Calculated properties

RbHgScF6 [P312] by r²SCAN -> E_form -3.08 eV atom⁻¹
PbCd2F8 [I-42m, tetragonal] by r²SCAN -> E_form -2.29 eV atom⁻¹
Ni2S [Cmc21, orthorhombic] by r²SCAN -> E_form -0.29 eV atom⁻¹
RhIrZnAl [F-43m, cubic] by r²SCAN -> E_form -0.77 eV atom⁻¹
Sc3Mg3Pt2Au [P-62m] by r²SCAN -> E_form -0.83 eV atom⁻¹
VCo4Ga5 [P4/mmm, tetragonal] by r²SCAN -> E_form -0.19 eV atom⁻¹
Rb3SrMg2F9 [P-3m1, trigonal] by r²SCAN -> E_form -3.57 eV atom⁻¹
Rb3Ce2PuS6 [C2/m] by r2SCAN+rVV10 -> E_form -2.07 eV atom⁻¹